## AlAsO4 in P3121
r²SCAN results
largest Pockels coefficient: 0.66 pm/V
largest n3r: 2.71 pm/V
largest n3r over the permittivity along the field: 0.55 pm/V

## Ca2N3Ta in Cmc2_1, #36
r²SCAN results
largest Pockels coefficient: 1.28 pm/V
largest n3r: 14.1 pm/V
largest n3r over the permittivity along the field: 1.50 pm/V

## GaInSe3TeZn in P1, #1
r²SCAN and r²SCAN+rVV10 results
largest Pockels coefficient: 5.34 pm/V
largest n3r: 102 pm/V
largest n3r over the permittivity along the field: 9.83 pm/V

## alpha-triphosphorus pentanitride in C2/c, #15
r²SCAN results
largest Pockels coefficient: 0.00 pm/V
largest n3r: 0.00 pm/V
largest n3r over the permittivity along the field: 0.00 pm/V

## F6OSn4 in P2_12_12_1, #19
r²SCAN results
largest Pockels coefficient: 1.25 pm/V
largest n3r: 7.83 pm/V
largest n3r over the permittivity along the field: 0.49 pm/V

## r-boron nitride in R3m, #160
r²SCAN and r²SCAN+rVV10 results
largest Pockels coefficient: 4.11 pm/V
largest n3r: 39.2 pm/V
largest n3r over the permittivity along the field: 6.30 pm/V

## 3R-molybdenum diselenide
r²SCAN and r²SCAN+rVV10 results
largest Pockels coefficient: 1.70 pm/V
largest n3r: 30.6 pm/V
largest n3r over the permittivity along the field: 4.42 pm/V

## K2O9Si3Ti in R3, #146
r²SCAN results
largest Pockels coefficient: 2.39 pm/V
largest n3r: 11.5 pm/V
largest n3r over the permittivity along the field: 1.23 pm/V

## Sr6Bi2O11 in P1
r²SCAN results
largest Pockels coefficient: 2.10 pm/V
largest n3r: 16.4 pm/V
largest n3r over the permittivity along the field: 1.32 pm/V

## As2Ba4O in I4mm, #107
r²SCAN and r²SCAN+rVV10 results
largest Pockels coefficient: 8.63 pm/V
largest n3r: 180 pm/V
largest n3r over the permittivity along the field: 5.72 pm/V

## RbOH (rubidium hydroxide) in Cmc2_1, #36
r²SCAN results
largest Pockels coefficient: 1.99 pm/V
largest n3r: 7.72 pm/V
largest n3r over the permittivity along the field: 0.88 pm/V

## Bi2NiRuZr2 in I-42d, #122
r²SCAN results
largest Pockels coefficient: 0.54 pm/V
largest n3r: 47.2 pm/V
largest n3r over the permittivity along the field: 1.72 pm/V

## huntite (C4CaMg3O12)
r²SCAN results
largest Pockels coefficient: 1.82 pm/V
largest n3r: 8.27 pm/V
largest n3r over the permittivity along the field: 1.06 pm/V

## AgInSnTe4 in I-4, #82
r²SCAN and r²SCAN+rVV10 results
largest Pockels coefficient: 11.5 pm/V
largest n3r: 398 pm/V
largest n3r over the permittivity along the field: 30.3 pm/V

## Br4InNa in P2_12_12_1, #19
r²SCAN and r²SCAN+rVV10 results
largest Pockels coefficient: 0.89 pm/V
largest n3r: 5.25 pm/V
largest n3r over the permittivity along the field: 0.76 pm/V

## AlAsGaP in R3m, #160
r²SCAN results
largest Pockels coefficient: 1.86 pm/V
largest n3r: 49.8 pm/V
largest n3r over the permittivity along the field: 4.51 pm/V

## SrZn(AsO4)(OH) in P212121
r²SCAN results
largest Pockels coefficient: 0.34 pm/V
largest n3r: 1.95 pm/V
largest n3r over the permittivity along the field: 0.21 pm/V

## HfS6Ti in Pm, #6
r²SCAN and r²SCAN+rVV10 results
largest Pockels coefficient: 4.46 pm/V
largest n3r: 81.6 pm/V
largest n3r over the permittivity along the field: 9.89 pm/V

## GaO6SbTi in P4_2nm, #102
r²SCAN results
largest Pockels coefficient: 1.87 pm/V
largest n3r: 23.2 pm/V
largest n3r over the permittivity along the field: 1.09 pm/V

## BaCuPS4 in I-4, #82
r²SCAN and r²SCAN+rVV10 results
largest Pockels coefficient: 15.3 pm/V
largest n3r: 178 pm/V
largest n3r over the permittivity along the field: 14.5 pm/V

## defect chalcopyrite mercury indium selenide
r²SCAN and r²SCAN+rVV10 results
largest Pockels coefficient: 7.23 pm/V
largest n3r: 154 pm/V
largest n3r over the permittivity along the field: 12.1 pm/V

## HgMg3S4 in P-43m, #215
r²SCAN results
largest Pockels coefficient: 3.67 pm/V
largest n3r: 36.5 pm/V
largest n3r over the permittivity along the field: 4.30 pm/V
refractive index: 2.15

## MgSe8Zn7 in F-43m, #216
r²SCAN results
largest Pockels coefficient: 2.64 pm/V
largest n3r: 39.8 pm/V
largest n3r over the permittivity along the field: 4.35 pm/V
refractive index: 2.471

## Na10Be4Si4O17 in P-43m
r²SCAN results
largest Pockels coefficient: 0.45 pm/V
largest n3r: 1.71 pm/V
largest n3r over the permittivity along the field: 0.22 pm/V
refractive index: 1.565

## BCuSSe in Cc, #9
r²SCAN results
largest Pockels coefficient: 1.01 pm/V
largest n3r: 23.3 pm/V
largest n3r over the permittivity along the field: 2.46 pm/V

## Cu3TeS3F in R3m
r²SCAN results
largest Pockels coefficient: 5.04 pm/V
largest n3r: 182 pm/V
largest n3r over the permittivity along the field: 13.3 pm/V

## As3Ru2Sb in Pm, #6
r²SCAN results
largest Pockels coefficient: 1.35 pm/V
largest n3r: 127 pm/V
largest n3r over the permittivity along the field: 4.05 pm/V

## In2SSe in P3m1, #156
r²SCAN and r²SCAN+rVV10 results
largest Pockels coefficient: 12.7 pm/V
largest n3r: 167 pm/V
largest n3r over the permittivity along the field: 27.0 pm/V

## Ga2S2Se2Zn in C2, #5
r²SCAN results
largest Pockels coefficient: 3.40 pm/V
largest n3r: 51.4 pm/V
largest n3r over the permittivity along the field: 5.53 pm/V

## Zr2RuPtSb2 in I-42d
r²SCAN results
largest Pockels coefficient: 0.43 pm/V
largest n3r: 27.9 pm/V
largest n3r over the permittivity along the field: 1.17 pm/V

## Bi2CaO6Zr in R3, #146
r²SCAN results
largest Pockels coefficient: 19.0 pm/V
largest n3r: 216 pm/V
largest n3r over the permittivity along the field: 7.56 pm/V

## ZnAl2Te4 (zinc aluminum telluride) in P-42m, #111
r²SCAN and r²SCAN+rVV10 results
largest Pockels coefficient: 3.34 pm/V
largest n3r: 67.4 pm/V
largest n3r over the permittivity along the field: 6.82 pm/V